DFT results

Compound & Symmetry & Theory & Result & measured \\
\hline
La2FeRhO6 & P21/c & r²SCAN+U & computed Eg^dir 1.61 eV; bandgap calculated with spin–orbit coupling (SOC) 1.47 eV & - \\
bismuth telluride (Bi2Te3) & Fddd & HSE06 & computed Eg^dir 0.59 eV; ρ_calc 7.05 g cm⁻³; energy above the convex hull of competing phases 22 meV per atom & Bi2Te3 (R-3m): smallest direct gap = 0.18 eV, density = 7.73 g/cm³ (298 K) \\
ordered Mg0.5Hg0.5As2 & F222 & HSE06 & computed Eg^dir 1.57 eV & - \\
Ba2GaN4Nb & C2/c & HSE06 & computed Eg^dir 2.71 eV; bandgap calculated with spin–orbit coupling (SOC) 2.56 eV; ρ_calc 4.89 g cm⁻³; energy above the convex hull of competing phases 195 meV per atom & - \\